First-principles data

formula & case & theory & remark & thermochemical threshold energy at 0 K [eV] \\
\hline
the gas-phase dissociative electron attachment e⁻ + OsI3 → OsI2⁻ + I & - & PBE0-D3(BJ)//ωB97X-D3(BJ) & not checked against measurements & -0.54 \\
gas-phase ion-pair formation e⁻ + HfCl3(dmp) → HfCl3⁻ + dmp⁺ (rearranged) + e⁻ & dmp: 3-dimethylaminopropyl & r2SCAN-D4//ωB97X-D3(BJ) & not checked against measurements & 7.90 \\
ion-pair dissociation of gaseous Al(NH₂) into Al⁺ and NH₂⁻ by electron impact & - & CCSD(T)//ωB97X-D3(BJ) & not checked against measurements & 9.61 \\
BCl₂⁺ + OH⁻ channel in the electron-impact ion-pair dissociation of gas-phase BCl₂(OH) & - & PBE0-D3(BJ)//ωB97X-D3(BJ) & not checked against measurements & 11.99 \\
free-electron capture by gas-phase C₂Cl₄ with loss of neutral CCl₂ to form CCl₂⁻ & parent molecule: tetrachloroethylene & B2GP-PLYP-D3(BJ)//ωB97X-D3(BJ) & not checked against measurements & 3.44 \\
gas-phase dissociative electron attachment e⁻ + TeH(SMe) → Te(SMe)⁻ + H & - & PBE0-D3(BJ)//ωB97X-D3(BJ) & not checked against measurements & 0.60 \\
gas-phase dissociative ionization e⁻ + HfEt(NMe2) → Hf(NMe2) + C2H5⁺ + 2 e⁻ & - & CCSD(T)//ωB97X-D3(BJ) & not checked against measurements; the spin-orbit correction may lower a closed shell slightly too much & 10.94 \\
gas-phase dissociative ionization e⁻ + HfCl2(NEtMe) → HfCl(NEtMe) + Cl⁺ + 2 e⁻ & - & PBE0-D3(BJ)//ωB97X-D3(BJ) & not checked against measurements; the spin-orbit correction may lower a closed shell slightly too much & 18.22 \\
the gas-phase dissociative electron attachment e⁻ + Si(GeH3)Cl3 → SiCl3⁻ + GeH3 & - & r2SCAN-D4//ωB97X-D3(BJ) & not checked against measurements & 0.26 \\
gas-phase dissociative ionization e⁻ + MgCl(OtBu) → MgCl⁺ + OtBu + 2 e⁻ & - & B2GP-PLYP-D3(BJ)//ωB97X-D3(BJ) & not checked against measurements & 11.91 \\
gas-phase ion-pair formation e⁻ + CuCl(CNMe) → Cu(CNMe)⁺ + Cl⁻ + e⁻ & CNMe: methyl isocyanide & CCSD(T)//ωB97X-D3(BJ) & not checked against measurements & 7.21 \\
F⁻ production by DEA to gas-phase RuF(CO)₂ with Ru(CO)₂ as the neutral fragment & - & B2GP-PLYP-D3(BJ)//ωB97X-D3(BJ) & not checked against measurements & 1.22 \\
dissociative attachment process e + HfCl₄(AsH₃) → Cl + HfCl₃(AsH₃)⁻ in the gas phase & - & B2GP-PLYP-D3(BJ)//ωB97X-D3(BJ) & not checked against measurements; a ground state's spin is unsure & 4.12 \\
gas-phase EI fragmentation pathway AlF₂Br + e⁻ → AlFBr + F⁺ + 2e⁻ & - & r2SCAN-D4//ωB97X-D3(BJ) & not checked against measurements & 23.96 \\
gas-phase ion-pair formation e⁻ + AlMe2(NEt2) → AlMe2⁻ + NEt2⁺ (rearranged) + e⁻ & - & ωB97M-V//ωB97X-D3(BJ) & not checked against measurements & 8.27 \\
the gas-phase ion-pair formation e⁻ + C2F5Cl → CF2Cl⁺ + CF3⁻ + e⁻ & parent molecule: chloropentafluoroethane & PBE0-D3(BJ)//ωB97X-D3(BJ) & not checked against measurements & 10.75 \\
gas-phase dissociative ionization e⁻ + OsMe3 → OsMe2 + CH3⁺ + 2 e⁻ & - & PBE0-D3(BJ)//ωB97X-D3(BJ) & not checked against measurements & 12.68 \\
gas-phase dissociative electron attachment e⁻ + MnMe(CO)2 → Mn(CO)2⁻ + CH3 & - & CCSD(T)//ωB97X-D3(BJ) & not checked against measurements; a ground state's spin is unsure & 1.61 \\
the gas-phase dissociative ionization e⁻ + GaH3 → GaH2⁺ + H + 2 e⁻ & - & PBE0-D3(BJ)//ωB97X-D3(BJ) & not checked against measurements & 10.32 \\
RuBr₃⁺ + O + 2e⁻ channel in electron ionization of gaseous RuOBr₃ & - & ωB97M-V//ωB97X-D3(BJ) & not checked against measurements; a ground state's spin is unsure & 13.28 \\
gas-phase ion-pair formation e⁻ + Si(NMe2)3(OEt) → Si(NMe2)3⁺ + OEt⁻ + e⁻ & - & B2GP-PLYP-D3(BJ)//ωB97X-D3(BJ) & not checked against measurements & 8.37 \\
gas-phase EI fragmentation pathway SbH₂ + e⁻ → SbH + H⁺ + 2e⁻ & - & r2SCAN-D4//ωB97X-D3(BJ) & not checked against measurements & 16.20 \\
gas-phase dissociative electron attachment e⁻ + RuCp(CO) → RuCp⁻ + CO & - & CCSD(T)//ωB97X-D3(BJ) & not checked against measurements; some of this molecule's thresholds have a large triples correction; a ground state's spin is unsure & 1.79 \\
gas-phase ion-pair formation e⁻ + Ge(OMe)3 → Ge(OMe)2⁻ + OCH3⁺ (rearranged) + e⁻ & - & B2GP-PLYP-D3(BJ)//ωB97X-D3(BJ) & not checked against measurements & 8.52 \\
dissociative attachment process e + TaOBr₂ → O + TaBr₂⁻ in the gas phase & - & B2GP-PLYP-D3(BJ)//ωB97X-D3(BJ) & not checked against measurements; a ground state's spin is unsure & 6.57 \\
the gas-phase dissociative ionization e⁻ + PtOCl2 → PtOCl⁺ + Cl + 2 e⁻ & - & r2SCAN-D4//ωB97X-D3(BJ) & not checked against measurements; a ground state's spin is unsure & 12.77 \\
dissociative attachment process e + CFCl₂ → F + CCl₂⁻ in the gas phase & - & B2GP-PLYP-D3(BJ)//ωB97X-D3(BJ) & not checked against measurements & 2.57 \\
electron-impact ion-pair formation from gas-phase HfClBr giving HfBr⁺ and Cl⁻ & - & B2GP-PLYP-D3(BJ)//ωB97X-D3(BJ) & not checked against measurements & 8.66 \\
the gas-phase dissociative ionization e⁻ + V(O)Me → VO⁺ + CH3 + 2 e⁻ & - & PBE0-D3(BJ)//ωB97X-D3(BJ) & not checked against measurements & 9.64 \\
I⁻ production by DEA to gas-phase CHBrI with CHBr as the neutral fragment & - & r2SCAN-D4//ωB97X-D3(BJ) & not checked against measurements; a ground state's spin is unsure & -0.47 \\
gas-phase dissociative ionization e⁻ + Al(NEt2) → Al⁺ + NEt2 + 2 e⁻ & - & ωB97M-V//ωB97X-D3(BJ) & not checked against measurements & 9.39 \\
electron-impact ion-pair formation from gas-phase GeH₂ giving GeH⁺ and H⁻ & - & ωB97M-V//ωB97X-D3(BJ) & not checked against measurements & 9.82 \\